First-principles data

Calculations on Mg$_{2}$La (space group #227) with DFT (LDA) yield a mass density of 3.96 g/cm³ and a DOS(E$_{F}$) of 0.85 per eV per atom. Experimentally, it has a density of 3.677 g/cm³.
With DFT-r2SCAN, we obtain for BiCaK (space group #62) a mass density of 4.20 g/cm³, a formation energy with respect to competing phases of -64 meV/atom and an E$_{coh}$ per atom of 2.62 eV atom⁻¹.
Calculations on Sc$_{2}$GeBr$_{2}$ (space group #166) with r²SCAN+rVV10 yield a mass density of 4.36 g/cm³, a formation energy with respect to competing phases of -40 meV/atom and an E$_{coh}$ per atom of 4.62 eV atom⁻¹.
With r²SCAN+rVV10, we obtain for CsC$_{2}$ (space group #166) a mass density of 2.42 g/cm³ and an E$_{coh}$ per atom of 5.44 eV atom⁻¹.
Calculations on CuRh$_{2}$Ti (space group #123) with DFT-r2SCAN yield a mass density of 9.80 g/cm³, a formation energy with respect to competing phases of 10 meV/atom, an E$_{coh}$ per atom of 5.44 eV atom⁻¹ and a DOS(E$_{F}$) of 0.96 per eV per atom.
With DFT-r2SCAN, we obtain for MgYGeH (space group #187) a mass density of 4.59 g/cm³, a formation energy with respect to competing phases of 95 meV/atom and an E$_{coh}$ per atom of 3.61 eV atom⁻¹.
Calculations on ZnCd$_{2}$Cl$_{6}$ (space group #162) with r²SCAN+D4 yield a mass density of 4.13 g/cm³ and a formation energy with respect to competing phases of 68 meV/atom.
With r²SCAN+rVV10, we obtain for TaIrTe2 (space group P3m1) a mass density of 10.01 g/cm³, a formation energy with respect to competing phases of 91 meV/atom and an E$_{coh}$ per atom of 5.65 eV atom⁻¹.
With DFT-r2SCAN, we obtain for NaAlSe2 (space group I4/mcm) a mass density of 3.73 g/cm³, a formation energy with respect to competing phases of 24 meV/atom and an E$_{coh}$ per atom of 3.64 eV atom⁻¹.
Calculations on LaAg2 (space group Imma) with DFT-PBE yield a mass density of 7.89 g/cm³, an E$_{coh}$ per atom of 3.40 eV atom⁻¹ and a DOS(E$_{F}$) of 0.86 per eV per atom.
With r²SCAN+rVV10, we obtain for BiBeSc$_{3}$ (space group #221) a mass density of 5.28 g/cm³, a formation energy with respect to competing phases of 216 meV/atom, an E$_{coh}$ per atom of 4.06 eV atom⁻¹ and a DOS(E$_{F}$) of 0.43 per eV per atom.
Calculations on α-TaO$_{5}$P with r²SCAN+rVV10 yield a mass density of 5.96 g/cm³, a formation energy with respect to competing phases of -170 meV/atom and an E$_{coh}$ per atom of 6.56 eV atom⁻¹.